First-principles data

crystal; symmetry; case; method; formation energy [eV]
ordered In0.25Al0.75As; P-43m, no. 215; neutral Al monovacancy, under aluminum-rich conditions; r2SCAN; 4.63
SrNb4O6; P4/mmm; neutral Nb vacancy, site 1d at 0.5 0.5 0.5, Nb-rich; r2SCAN; 1.52
NbSbF10; P-1; neutral F vacancy, site 2i at 0.48 0.7 0.52, F-rich; r2SCAN+rVV10; 3.94
CaMoSiO5; C2/c, no. 15; neutral Si monovacancy, under silicon-rich conditions; r2SCAN+U; 6.63
YRu4Sn6; I-42m, no. 121; neutral Y monovacancy, under yttrium-rich conditions; r2SCAN; 4.24
N-Nb2O5; C2/m; neutral O vacancy, site 4i at 0.05 0 0.65, O-rich; r2SCAN; 3.15
Pd5B2; C2/c; neutral B vacancy, B-rich; r2SCAN; 0.84
Ruddlesden-Popper Sr2TiO4; -; neutral Sr monovacancy, under strontium-rich conditions; r2SCAN; 8.87